Computed values

1. α-lithium orthoborate, F-for-O substitution (F_O), 4e site at (0.47, 0.14, 0.4), most favorable growth conditions for the defect: r2SCAN with HSE06 band edges formation energy E_f of the defect with charge +1 for a Fermi level at the top of the valence band -2.28 eV, formation energy E_f of the defect with charge 0 for a Fermi level at the top of the valence band 2.92 eV, formation energy E_f of the defect with charge -1 for a Fermi level at the top of the valence band 7.93 eV
2. α-calcium fluoride, Ca vacancy (V_Ca): HSE (remark: the host may rearrange around v_Ca(0)) (0/−) CTL above the VBM 1.64 eV, (0/−) CTL below the CBM 7.81 eV
3. Ba2RhGa in R3m: r2SCAN+rVV10 μ_0M_s 0.030 T, spin polarization of the density of states at the Fermi level 7 %
4. cubic barium aluminum niobate (Ba2AlNbO6) in #225, Si-for-Al substitution (Si_Al), optimal growth conditions for forming the defect: r2SCAN with HSE06 band edges (remark: further charges may be stable) formation energy E_f of the defect with charge +1 for a Fermi level at the top of the valence band -1.00 eV, formation energy E_f of the defect with charge 0 for a Fermi level at the top of the valence band 2.87 eV
5. monoclinic CuInS3Sr in #11, vanadium-for-Cu substitution, optimal growth conditions for forming the defect: r2SCAN with HSE06 band edges formation energy E_f of the defect with charge -2 for a Fermi level at the top of the valence band 5.31 eV, formation energy E_f of the defect with charge -3 for a Fermi level at the top of the valence band 7.65 eV
6. sillimanite (Al2O5Si), interstitial H (H_i), optimal growth conditions for forming the defect: r2SCAN with HSE06 band edges formation energy E_f of the defect with charge +1 for a Fermi level at the top of the valence band -1.79 eV, formation energy E_f of the defect with charge 0 for a Fermi level at the top of the valence band 3.57 eV, formation energy E_f of the defect with charge -1 for a Fermi level at the top of the valence band 7.25 eV
7. monoclinic hafnium dioxide, neutral O vacancy (V_O), in the oxygen-rich limit, 4e position at fractional coordinates 0.05, 0.74, 0.52: r²SCAN formation energy E_f 6.77 eV
8. Sc6In2O in Fm-3m, (100) surface, ending in Sc2In2 over Sc4O: r²SCAN workfunction 3.41 eV
9. BiInS3 in Pnma, S vacancy, site 4c at 0.5 0.25 0.12, in the growth that favours it most: r2SCAN+rVV10 with HSE06 band edges (remark: further charges may be stable) formation energy E_f of the defect with charge +2 for a Fermi level at the top of the valence band -1.83 eV, formation energy E_f of the defect with charge 0 for a Fermi level at the top of the valence band 1.74 eV
10. Ruddlesden-Popper Fe2O7Sr3, (001)-oriented surface, O termination above Sr: r²SCAN surface energy per unit area 0.64 J/m2
11. TiAl3-type Pd3Ta, (001)-oriented surface, 2 Pd termination above TaPd: r²SCAN workfunction 4.32 eV
12. cubic PoYb in #225, (111)-oriented surface, half a plane of Yb termination above Po: r2SCAN+rVV10 direction-averaged surface stress (tensile positive) -0.4 N/m
13. monoclinic Ba3P2Se8 in #14, F-for-Se substitution (F_Se), 4e site at (0.12, 0.55, 0.15), most favorable growth conditions for the defect: r2SCAN+rVV10 with HSE06 band edges formation energy E_f of the defect with charge +1 for a Fermi level at the top of the valence band 0.42 eV, formation energy E_f of the defect with charge 0 for a Fermi level at the top of the valence band 1.75 eV, formation energy E_f of the defect with charge -1 for a Fermi level at the top of the valence band 2.80 eV
14. monoclinic BiO4Te in #5, S-for-O substitution (S_O), Wyckoff position 4c at (0.1, 0.3, 0.36), growth conditions giving the defect its lowest formation energy: r2SCAN with HSE06 band edges defect formation energy at mid-gap 4.66 eV
15. cubic RhSr2 in #225, (111)-oriented surface, Sr termination above Rh: r²SCAN surface energy per unit area 0.48 J/m2
16. beta-AlAu2, (010)-oriented surface, Au termination above Al: r²SCAN displacement of surface gold atoms away from the middle of the slab -0.19 Å
17. Sr6Sc2Al4O15 in C2, Al on Sc's site: r2SCAN with HSE06 band edges (remark: further charges may be stable) FWHM at 300 K of the luminescence from electron capture by a centre of charge +1 0.74 eV
18. monoclinic Ac2BiRb3S6 in #12, F-for-S substitution (F_S), 8j site at (0.23, 0.34, 0.71), most favorable growth conditions for the defect: r2SCAN+rVV10 with HSE06 band edges defect formation energy at mid-gap 1.10 eV
19. tetragonal Sc11Si10 in #139, (110)-oriented surface, Sc4Si8 termination above Si: r²SCAN workfunction 4.06 eV
20. tetragonal Ca4SSb2 in #122, (101)-oriented surface, half a plane of Sb termination above Ca, from the bulk band edges: r2SCAN+rVV10 ionization energy 3.89 eV
21. R-niobia, Cl-for-O substitution (Cl_O), atomic position 4i: 0.15, 0, 0.51: HSE (remark: further charges may be stable) FWHM at 300 K of the luminescence from hole capture by a centre of charge 0 0.48 eV
22. Hf7ZrO16 in P-1, (100) surface, ending in 2 O over 2 O and HfZrO2, from the bulk band edges: r²SCAN ionization energy 6.27 eV
23. tetragonal GeHfTe in #129, neutral Te vacancy (V_Te), Te-rich: r2SCAN+rVV10 formation energy E_f 3.63 eV
24. monoclinic AlCu in #12, (100)-oriented surface, Cu termination above Al: r²SCAN direction-averaged surface stress (tensile positive) 4.0 N/m
25. orthorhombic Pt3S8V2 in #55, (100)-oriented surface, S termination above Pt, S, S, V and S, from the bulk band edges: r²SCAN electron affinity 5.07 eV
26. rhombohedral Co2Fe2Ge in #166, (10-11)-oriented surface, half a plane of Ge termination above Fe: r²SCAN direction-averaged surface stress (tensile positive) 2.8 N/m
27. orthorhombic cerium thioborate (CeBS3) in #33, (110)-oriented surface, B termination above 2 S: r²SCAN local magnetic moment of the topmost Ce atoms 0.99 μ_B
28. SrY2Si3O10 in P-1, Mg on Y's site, site 2i at 0.34 0.24 0.69: HSE (remark: further charges may be stable) (0/−) CTL above the VBM 1.03 eV, (0/−) CTL below the CBM 5.79 eV
29. monoclinic Ca2O6PtRh in #12, (101)-oriented surface, 2 O termination above O, from the bulk band edges: r²SCAN electron affinity 5.37 eV
30. Nb0.267V0.733B in #63, substitutionally disordered alloy: r²SCAN mean atomic volume 9.7 Å³ per atom
31. half-Heusler BiCoZr, O-for-Bi substitution (O_Bi), optimal growth conditions for forming the defect: r2SCAN with HSE06 band edges formation energy E_f of the defect with charge -1 for a Fermi level at the top of the valence band 6.74 eV, formation energy E_f of the defect with charge -2 for a Fermi level at the top of the valence band 7.03 eV, formation energy E_f of the defect with charge -3 for a Fermi level at the top of the valence band 8.55 eV
32. tetragonal Cd4MgTe5 in #119, Li-for-Cd substitution (Li_Cd), atomic position 4e: 0, 0, 0.2: r2SCAN+rVV10 with HSE06 band edges (0/−) CTL above the VBM 0.07 eV, (0/−) CTL below the CBM 1.79 eV